Computed values

Formula & Symmetry & System & Theory & Remark & E_form of the lowest-energy stoichiometric antisite pair [eV] \\
\hline
ThNi2Si2 & P4/nmm, No. 129 & - & r2SCAN & - & 1.71 \\
TaMnPd6 & P4/mmm, No. 123 & - & r2SCAN & - & 0.23 \\
FeNiAs4 & P2/m, No. 10 & - & r2SCAN & - & 0.31 \\
SrLaPt & Pmmn, No. 59 & - & r2SCAN+rVV10 & - & 0.64 \\
La6WO12 & R-3, No. 148 & - & r2SCAN & - & 1.76 \\
ZrNi4In & F-43m, No. 216 & - & r2SCAN & - & 1.10 \\
RbCdAuS2 & Pcca, No. 54 & - & r2SCAN & - & 1.02 \\
Ca5Al5Bi & P-6m2, No. 187 & - & r2SCAN & - & 1.48 \\
Sb3AsTe3 & R-3m, No. 166 & - & r2SCAN+rVV10 & - & -0.01 \\
TiCo2Al5 & I4/mmm & - & r2SCAN & - & 1.83 \\
KZnInSe3 & Cmcm, No. 63 & elements: metals & r2SCAN & - & 0.57 \\
NiAs-type FeSb & P63/mmc & - & r2SCAN & another defect is cheaper & 3.43 \\
Ni2MnGa & I4/mmm, No. 139 & - & r2SCAN & - & 0.71 \\
Fe3Si2 & R-3m, No. 166 & - & r2SCAN & - & 1.96 \\
TcFe12 & R-3 & - & r2SCAN & - & -0.03 \\
Cu2HgSnTe2S2 & C2, No. 5 & - & r2SCAN+rVV10 & - & 0.17 \\